{"compound": "Ba3MoO6", "space_group": "C2/m", "system": "(010) surface, 9.1 Å film", "method": "hybrid DFT (HSE06)", "remark": "doubtful: the cells may differ in a second way, such as a distortion that only some of them made, so their differences needn't come from the stated change", "EA [eV]": 2.6}
{"compound": "Fe4CoGa(101) surface", "space_group": "P4/mmm, no. 123", "system": "10.8-Å-thick slab", "method": "HSE12s", "average DOS within approximately ±0.2 eV of the Fermi level [states/eV per atom]": 0.230, "spin polarisation near the Fermi level [%]": 21.89, "largest atomic spin magnetic moment [Bohr magnetons]": 3.413}
{"compound": "SnSb3Te6", "system": "Cl_Te (site 3 of 6) in a sheet, 1 of 12 replaced", "method": "DFT (PBEsol)", "average DOS within approximately ±0.4 eV of the Fermi level [states/eV per atom]": 0.314}
{"compound": "lithium niobite (LiNbO2)", "space_group": "R3m, no. 160", "system": "Ta_Nb, 1 of 13 replaced", "method": "SOGGA", "remark": "doubtful: it includes the strain energy of another functional's geometry", "energy of substitution [eV]": 0.1}
{"compound": "NbPt(100) surface", "space_group": "Pmma, no. 51", "system": "6.9-Å-thick slab", "method": "hybrid DFT (HSE06)", "remark": "doubtful: it includes the strain energy of another functional's geometry", "surface energy σ [J/m^2]": 2.4}
{"compound": "PtSiS", "space_group": "Pca21", "method": "DFT (r2SCAN)", "lowest zone-centre optic mode frequency (negative when imaginary) [cm-1]": 119.1}
{"compound": "TiPdNi4", "space_group": "F-43m, no. 216", "system": "v_Pd^{×}, supercell of 24 atoms", "method": "DFT (r2SCAN)", "average outward displacement of the defect's nearest neighbors [Å]": -0.010, "maximum displacement of a host atom from its unrelaxed position [Å]": 0.021}
{"compound": "Mg5Rh2Pt", "space_group": "Pbam, no. 55", "system": "Ni_Pt, 1 of 4 replaced", "method": "hybrid DFT (HSE06)", "energy of substitution [eV]": 1.7}
{"compound": "Sc5ZrN6", "space_group": "C2/m", "method": "DFT (r2SCAN)", "K0 [GPa]": 222}
{"compound": "Zr2AlSi2(010) surface", "space_group": "C2/c, no. 15", "system": "7.8-Å-thick slab", "method": "r2SCAN+SOC", "average DOS within approximately ±0.2 eV of the Fermi level [states/eV per atom]": 0.476}
{"compound": "Pd5Au4Bi(110) surface", "space_group": "P4/mmm, no. 123", "system": "9.5-Å-thick slab", "method": "DFT (r2SCAN)", "average DOS within approximately ±0.2 eV of the Fermi level [states/eV per atom]": 0.493}
{"compound": "Cu2ZnSnSe4", "space_group": "I-42m", "system": "Ga substituting for Cu, 1 in 10", "method": "DFT (PBEsol)", "remark": "doubtful", "energy of substitution [eV]": 0.2}
{"compound": "SrCuAs", "space_group": "P63/mmc, no. 194", "system": "Sn_As, 12.5% Sn substitution", "method": "hybrid DFT (HSE06)", "calculated gap between the highest occupied and lowest unoccupied levels [eV]": 0.000}
{"compound": "Co4Pt(110) surface", "space_group": "I4/m, no. 87", "system": "8.0-Å-thick slab", "method": "hybrid DFT (HSE06)", "remark": "doubtful: it includes the strain energy of another functional's geometry", "surface energy σ [J/m^2]": 1.9}
{"compound": "ordered Mg0.5Hg0.5O", "space_group": "R-3m, no. 166", "system": "In_Mg, 1 of 13 replaced", "method": "optPBE-vdW", "remark": "doubtful: it includes the strain energy of another functional's geometry", "energy of substitution [eV]": 3.0}
{"compound": "Ag3In2Sn2(001) surface", "space_group": "C2/m, no. 12", "system": "9.6-Å-thick slab", "method": "DFT (r2SCAN)", "remark": "doubtful", "average DOS within approximately ±0.2 eV of the Fermi level [states/eV per atom]": 0.368}